* gas-phase dissociative ionization e⁻ + guan → (CH3)2CHNC(N(CH3)2)NC(CH3)2⁺ + H + 2 e⁻, parent molecule: the neutral radical of the N,N'-diisopropyl-2-dimethylamidoguanidinato ligand: PBE0-D3(BJ)//ωB97X-D3(BJ) (remark: not checked against measurements) thermochemical threshold energy at 0 K 8.15 eV
* monoclinic (P21/c) ZrO2 with Sr on 6.25% of the cation sites and Mo on 6.25% of the cation sites, stress-free, one quasi-random Zr28Sr2Mo2O64 cell: DFT (LDA) mean static permittivity (at fixed strain) 21.7, lowest principal static permittivity (at fixed strain) 17.5, middle principal static permittivity (at fixed strain) 23.0, highest principal static permittivity (at fixed strain) 24.5
* InGaZnO4 (P2/m), Tc on Ga's site, Ga and Zn ordered in rows, charge +3, spin 1/2, about Cs symmetry, nucleus: In with 6 O at 2.11 to 2.37 Å, 3.7 Å from the atom with the most spin, mean of 2 alike: r2SCAN on HSE06 geometries (remark: the isotropic part lacks core polarization) isotropic ¹¹⁵In hyperfine coupling a 12.4 MHz, axial ¹¹⁵In hyperfine coupling b (A∥ = a + 2b) 1.20 MHz
* NH$_2$/H-terminated AlN(10$\bar{1}$0) (one NH$_2$ on each surface Al, one H on each surface N), band of the N-H stretch of hydrogen-bonded NH bonded to three Al (one mode per cell) at the reacting site after the step N-H* + Hf(NEtMe)4 → N-Hf(NEtMe)3* + HNEtMe, cell covering 0.9 square nanometres: r2SCAN+rVV10 (remark: not checked against measurements; noisy force constants; the product may have lower forms) infrared intensity (per cell, field normal to the surface) 21 km/mol
* amorphous In-Zn oxide (In:Zn = 1:3), In atom (bonded to 5 O; to 6 O without the defect; 2.21 Å from the defect) at an O vacancy (charge 0; the missing O was bonded to 1 In and 3 Zn; nearest metals Zn at 1.7 Å, Zn at 1.9 Å, In at 2.2 Å, Zn at 2.4 Å and Zn at 3.1 Å): DFT (r2SCAN) (remark: such values missed their lab check, which had only other elements; a learned potential made the glass; it may ionize in a larger cell) quadrupole coupling C_Q of ¹¹⁵In 219 MHz, field-gradient asymmetry η 0.16
* Pca2_1 HfO$_2$:(La,Ge) with 12.5% La and 6.25% Ge on the cation sublattice and 3.12% charge-compensating V_O on the O sublattice, 0 GPa, Hf$_{26}$La$_4$Ge$_2$O$_{62}$ quasirandom supercell, single configuration: hybrid DFT (HSE06) (remark: not checked against measurements; the polar phase is strongly distorted) mean optical permittivity 4.28
* isolated neutral Mn–Ba atom pair, lowest-energy state found, with respect to the isolated atoms: scalar-relativistic LDA (remark: not checked against measurements) interaction energy (1.3 Å apart) 36.08 eV, interaction energy (1.4 Å apart) 22.08 eV, interaction energy (1.5 Å apart) 13.15 eV, interaction energy (1.6 Å apart) 7.505 eV, interaction energy (1.8 Å apart) 1.782 eV, interaction energy (2 Å apart) -0.383 eV
* amorphous Si$_3$N$_4$, surface groups: 4.3 NH$_2$/nm² + 4.3 NH/nm², reaction N-H* + MoO2Cl2 → N-MoO2Cl* + HCl at a full inhibitor layer of HCOOH (bound by HCOOH + NH2* → CHO2* + NH3; 4.3 per nm²), less one molecule per cell,, 1.16 nm² surface unit cell, gas-phase pressure of 10 Pa: transition-state theory on HSE06-D3(BJ)//r2SCAN+rVV10 (remark: not checked against measurements; its edge-sharing tetrahedra may be unusually reactive; one patch of a glass that a learned potential made; the slab has a lower form; with estimated vibrations) Arrhenius activation energy of the reaction from the adsorbed state (400 °C) 1.18 eV, log10 of the rate constant of the reaction from the adsorbed state in s⁻¹ (400 °C) 4.4, log10 of the reverse rate constant in s⁻¹ (400 °C) 7.0, Arrhenius activation energy of desorption of the gaseous product (400 °C) 0.43 eV, log10 of the rate constant of desorption of the gaseous product in s⁻¹ (400 °C) 11.5, log10 of the reaction probability per collision (400 °C) -3.2
* fluorinated wurtzite ZnO(10-10), with 11.9 F per nm², reaction Zn* + 2 F* + 2 CH3COOH(g) → Zn vacancy + Zn(CH3COO)2(g) + 2 HF(g) at a top Zn atom (originally bonded to 4 F and 1 O), 1.34 nm² cell: RPBE//r2SCAN+rVV10 (remark: r2SCAN+rVV10 missed its lab check on which materials etch; the surface is metastable, as it has a lower form) overall reaction energy per atom removed 1.22 eV
* quartz (SiO$_2$) (P3$_2$21), F$_\text{i}$ center, at the chemical-potential limit giving the lowest formation energy, Δμ(F) = -2.55 eV (elemental reference): r2SCAN with HSE06 band edges (remark: a lower state may be missing; the guest may have taken a host atom's site; not checked against measurements) formation energy with Fermi level at valence band top (charge +1) 1.97 eV
* m-HfO$_2$, F$_\text{O}$-Va$_\text{O}$ associate, charge -2, spin 1/2, on the O site with 4 Hf at a mean 2.20 Å and the O site with 3 Hf at a mean 2.08 Å, about C1 symmetry, nucleus: O with 4 Hf at 2.08 to 2.26 Å, 2.13 Å from the atom with the most spin: r2SCAN on HSE06 geometries (remark: in a test radical the isotropic part was over 25% off the all-electron value) isotropic ¹⁷O hyperfine coupling a -10.5 MHz, axial ¹⁷O hyperfine coupling b (A∥ = a + 2b) -5.43 MHz
* Y- and Mo-codoped o-ZrO$_2$ (Pca2₁), Y at 12.5% and Mo at 6.25% of the cation sublattice, stress-free, one Zr$_{26}$Y$_4$Mo$_2$O$_{64}$ SQS, most favourable unconstrained ferroelectric reversal path identified in a cell of 32 f.u.: HSE06 on r2SCAN+rVV10 geometries calculated band gap (at the transition state) 3.26 eV
* PH on the mixed aluminum/cobalt-terminated CoAl (110) surface: rev-vdW-DF2 shortest bond from adsorbate P to surface Co 2.12 Å, shortest bond from adsorbate P to surface Al 2.56 Å, P-H bond length within the adsorbate 1.43 Å
* gas-phase dissociative ionization e⁻ + Ru(allyl)Cl(CO) → Ru(allyl)(CO) + Cl⁺ + 2 e⁻: r2SCAN-D4//ωB97X-D3(BJ) (remark: not checked against measurements) thermochemical threshold energy at 0 K 17.19 eV
* tetragonal P4mm BaTiO$_3$(001) slab between two Ni-terminated NiAl(001) contacts held at the same potential, 17 cation planes with TiO$_2$ outermost, NiAl (structure type CsCl) strained to the film's in-plane cell, sharp-interface monodomain model: RPBE on r2SCAN+rVV10 geometries (remark: the same calculation in r2SCAN+rVV10 missed its lab check; carriers spilled into the film in r2SCAN+rVV10, so barriers and fields reflect a pinned band edge, not the interface; includes any change in the interface's bonding) change in the electron barrier on polarization switching (pointing away from the electrode minus toward it) 0.33 eV
* bare W(110), reaction [C6H13S]* + MoCl5 → Cl* + [C6H13S]MoCl4 at a full inhibitor layer of hexanethiol (bound by HexSH → C6H13S* + ½ H2; 6.1 per nm²), less one molecule per cell,, 1.48 nm² cell, gas at 10 Pa: transition-state theory on optB88-vdW//r2SCAN+rVV10 (remark: not checked against measurements; each molecule is taken to wait as the bound ion; from a constrained structure, not a true saddle; the adsorbed precursor is ionized, so this holds only at about one per cell; the reference layer relaxed to a lower form; the top may be a constrained point on the way into the layer; with estimated vibrations) log10 of the net rate per site in s⁻¹, ignoring competing reactions (250 °C) -23.5, log10 of the net rate per site in s⁻¹, ignoring competing reactions (400 °C) -13.6, log10 of the net rate per site in s⁻¹, ignoring competing reactions (550 °C) -7.4
* amorphous indium gallium zinc oxide with an atomic ratio of In:Ga:Zn = 4:2:3, In atom (with a share of the trapped electrons; neighbours O at 2.09, 2.16 and 2.33 Å; nearest metal Zn at 2.63 Å; 4.2 Å from the defect) at interstitial H (charge -1; as a hydroxyl; nearest metals Ga at 2.2 Å, Zn at 2.2 Å, Ga at 2.5 Å, Zn at 2.6 Å and In at 3.1 Å): HSE06 on r2SCAN geometries (remark: such values missed their lab check, which had only other elements; a learned potential made the glass; metals trap two of the electrons, and in HSE06 such forms are almost never as stable as charge +1; includes a lasting rearrangement of the glass) quadrupole coupling C_Q of ¹¹⁵In -441 MHz, field-gradient asymmetry η 0.46
* fragmentation of gaseous SbH$_2$I⁺ to SbHI⁺ and a neutral H atom: ωB97M-V//ωB97X-D3(BJ) (remark: not checked against measurements) dissociation energy at 0 K 1.71 eV
* hydroxyl-covered anatase TiO$_2$(001) with a terminal OH density of 4.7 × 10¹⁴ cm⁻², N atom (in C5H16NSi, which has no bond to the surface; bonded to H, 2 C and Si; donating an H bond to O) of reacted SiMe3(NMe2) (turned into C5H16NSi (with H from the slab, with no bond to the surface)), adsorbate coverage of 0.78 per nm²: r2SCAN ΔSCF on r2SCAN+rVV10 geometries (remark: its lab check passed, but had no case like this; the real surface's full reconstruction is left out; other products may be lower) core-level N 1s binding energy (from the vacuum level of the adsorbate-free surface, calibrated to one measured line) 406.60 eV
* pristine TiN (100) facet, C atom (in C4F5; bonded to C and 2 F; one of 2 alike) of reacted hexafluorobutadiene (split into C4F5 (on Ti) and F (on Ti)), adsorbate coverage of 0.86 per nm²: PBEsol ΔSCF on r2SCAN+rVV10 geometries (remark: not checked against measurements; other products may be lower) core-level C 1s binding-energy shift (relative to C bonded to 2 F and C in gaseous C4F6, after adding the adsorbate-free surface's work function) -4.81 eV
* porous OSG (SiCOH) with CH3/Si = 2/3 (Si$_{27}$C$_{18}$O$_{45}$H$_{54}$ cell), one Cl2 molecule, lowest-energy interstitial site of one cell, centre 2.5 Å from the nearest pristine host atom, shortest contact with the host Cl···H 2.86 Å: r2SCAN on r2SCAN+rVV10 geometries (remark: not checked against measurements; the glass is a bond-switching model; for the intact gas, which may also react with the glass) solution energy (from the free gas, negative if bound) -0.18 eV
* Ni(CO)$_4$* on Al/Ni-terminated NiAl(110) precovered with 4.3 CO/nm², 0.94 nm² of surface per periodic cell: rev-vdW-DF2 (remark: an adsorbed state may be short-lived; it may split as it lands) shortest bond from adsorbate Ni to surface Ni 2.72 Å, shortest bond from adsorbate C to surface Ni 1.81 Å, shortest bond from adsorbate C to surface Al 2.31 Å, shortest bond from adsorbate O to surface Al 2.02 Å, longest Ni-C bond length within the adsorbate 1.95 Å, longest C-O bond length within the adsorbate 1.24 Å
* gaseous SiF2(OtBu), name: (tert-butoxo)difluorosilicon: binary-encounter-Bethe (BEB) theory on Hartree-Fock orbitals with an ωB97M-V threshold (remark: not checked against measurements) electron-impact ionization rate coefficient (Maxwellian electrons, kT = 2 eV) 1.9e-16 m³/s, electron-impact ionization rate coefficient (Maxwellian electrons, kT = 3 eV) 1.7e-15 m³/s, electron-impact ionization rate coefficient (Maxwellian electrons, kT = 5 eV) 1.3e-14 m³/s, electron-impact ionization rate coefficient (Maxwellian electrons, kT = 10 eV) 8.2e-14 m³/s
* 4H-SiC, Ti$_\text{i}$ center, spin state with total moment 2 μB for defect charge +2 and 3 μB for defect charge +1: DFT (r2SCAN) (remark: such barriers missed their lab check, and real ones can be far lower) Marcus capture barrier (electron capture at charge +2) 0.47 eV, Marcus capture barrier (hole capture at charge +1) 1.02 eV
* bare Si(100), with buckled dimers (p(2×2)), Cl atom (in ClSi; bonded to Si) of reacted SiCl2 (split into ClSi (on Si) and Cl (on Si)), coverage 0.85 per nm²: HSE06 ΔSCF on r2SCAN+rVV10 geometries (remark: its lab check passed, but had no case like this; other products may be lower) core-level Cl 2p3/2 binding energy (from the vacuum level of the adsorbate-free surface, calibrated to one measured line) 204.33 eV
* amorphous ternary oxide containing gallium and zinc in a mole ratio of 5 to 1, O atom (bonded to 3 Ga; 3.14 Å from the defect) at an O vacancy holding one H (charge -1; as H on metal; the missing O was bonded to 2 Ga and 1 Zn; nearest metals Ga at 1.2 Å, Ga at 1.8 Å, Zn at 2.5 Å, Ga at 3.3 Å and Ga at 3.3 Å): DFT (r2SCAN) (remark: such values missed their lab check; a learned potential made the glass; metals trap two of the electrons, and in HSE06 such forms are almost never as stable as charge +1) quadrupole coupling C_Q of ¹⁷O 6.70 MHz, field-gradient asymmetry η 0.47
* one Ir atom on free-standing monolayer 1H-WSe2 with one Se vacancy in the upper face, at the transition state for passing through: r2SCAN+rVV10 deformation energy of the sheet 2.87 eV
* amorphous indium gallium zinc oxide with an atomic ratio of In:Ga:Zn = 3:1:2, O atom (neighbours Zn at 1.95 Å (which has 5 O), In at 2.05 Å (5 O), In at 2.05 Å (5 O); 2.61 Å from the defect) at an O vacancy holding one H (charge +1; as H on metal; the missing O was bonded to 3 In; nearest metals In at 2.0 Å, In at 2.3 Å, In at 2.5 Å, Zn at 3.6 Å and In at 3.7 Å): DFT (r2SCAN) (remark: such values missed their lab check; a learned potential made the glass) quadrupole coupling C_Q of ¹⁷O 4.24 MHz, field-gradient asymmetry η 0.13
* Pt(cyclo[CH2CH2CHCHCH2CHCHCH]) adsorbed on Si-terminated PtSi(011) (axes b < a < c): rev-vdW-DF2 shortest bond from adsorbate Pt to surface Si 2.45 Å, shortest bond from adsorbate Pt to surface Pt 2.77 Å, shortest bond from adsorbate C to surface Si 1.93 Å, longest Pt-C bond length within the adsorbate 2.23 Å, longest C-C bond length within the adsorbate 1.55 Å
* NO adsorbate on Mo(110): rev-vdW-DF2 zero-point energy change on adsorption 0.03 eV, net Bader charge on the adsorbate -1.42 e, work function change on adsorption (one adsorbate per 1.12 nm²) 0.13 eV, highest harmonic wavenumber of the adsorbate 640 cm-1
* rhombohedral NbLiO$_3$ (R3c), N$_\text{O}$ center, μ$_i$ = μ$_i$(pure element) for every species: r2SCAN with HSE06 band edges (remark: not checked against measurements) formation energy with Fermi level in mid gap 4.89 eV, most stable charge with Fermi level in mid gap -1 e
* gaseous PtO(OH)⁺, singlet, cation of: hydroxooxoplatinum: ωB97X-D3(BJ) shortest Pt-O distance (center to ligand) 1.643 Å, longest Pt-O distance (center to ligand) 1.737 Å, O-Pt-O angle 172 degrees